[DFT-PBEsol] Ge₇SeTe₆ (R3), neutral germanium-on-tellurium antisite (site 1 of 2), 28-atom cell, μi = μi(pure element) (remark: doubtful): formation enthalpy = 1.07 eV
[r2SCAN+D3(BJ)+SOC] W2GeSi3 (Cmmm), neutral H interstitial, 24-atom cell, from the pure elements (remark: doubtful: it includes the strain energy of another functional's geometry): formation enthalpy = 1.48 eV
[DFT-PBE] InP (I-4m2), neutral interstitial phosphorus, biaxially strained by -1.5% in the (001) plane, supercell of 32 atoms, phosphorus-rich: formation enthalpy = 3.15 eV
[revPBE+D3(BJ)] ordered SnS₀.₅Se₁.₅ (P3m1), neutral tin-on-sulfur antisite, 24-atom cell, μi = μi(pure element) (remark: doubtful: it includes the strain energy of another functional's geometry): formation enthalpy = 0.95 eV
[DFT-r2SCAN] ordered Hf₀.₆Zr₀.₄N (C2/m), neutral nitrogen vacancy (site 3 of 3), 30-atom cell, μi = μi(pure element) (remark: doubtful): formation enthalpy = 3.92 eV
[DFT-PBEsol] ordered Zr₃Co₂Ge₀.₅Si₂.₅ (Cm), neutral interstitial silicon, 48-atom cell, μi = μi(pure element): formation enthalpy = 0.87 eV
[DFT (LDA)] ordered CuI₀.₂₅Br₀.₇₅ (P-43m), neutral bromine vacancy, 32-atom cell, μi = μi(pure element) (remark: doubtful: it includes the strain energy of another functional's geometry): formation enthalpy = 3.11 eV
[RPBE] RuNiSi₄ (P4/mmm), neutral silicon-on-nickel antisite, 24-atom cell, μi = μi(pure element) (remark: doubtful: it includes the strain energy of another functional's geometry): formation enthalpy = 1.88 eV
[rev-vdW-DF2] Li2PdH4 (I4/mmm), neutral H interstitial, 28-atom cell, from the pure elements (remark: doubtful: it includes the strain energy of another functional's geometry): formation enthalpy = 1.20 eV
[DFT (LDA)] SnSi7C8 (F-43m), neutral C vacancy (next to 3 Si and 1 Sn), 32-atom cell, from the pure elements: formation enthalpy = 2.17 eV
[MACE-MPA-0 (machine-learned potential)] InGa₂Al₃N₆ (P3m1), neutral aluminum vacancy (site 3 of 3), 36-atom cell, μi = μi(pure element): formation enthalpy = 8.22 eV
[MACE-MPA-0+D3(BJ) (machine-learned potential)] LuScSi₂O₇ (C2), neutral interstitial lutetium, 33-atom cell, μi = μi(pure element): formation enthalpy = 2.02 eV
[DFT-PBEsol] Zr₂CN (R-3m), neutral carbon vacancy, 28-atom cell, μi = μi(pure element): formation enthalpy = 1.50 eV
[optB88-vdW] ordered Ga₁.₅Al₀.₅O₃ (Cm), neutral aluminum-on-gallium antisite (site 1 of 3), 30-atom cell, μi = μi(pure element) (remark: doubtful: it includes the strain energy of another functional's geometry): formation enthalpy = -3.32 eV
[DFT-PBE] TiTaSi₄ (F222), neutral titanium vacancy, 36-atom cell, μi = μi(pure element) (remark: doubtful: it includes the strain energy of another functional's geometry): formation enthalpy = 3.78 eV
[PBE+D3] GaSb, neutral antimony vacancy, gallium-rich, 32 atoms/cell (remark: doubtful): formation enthalpy = 2.48 eV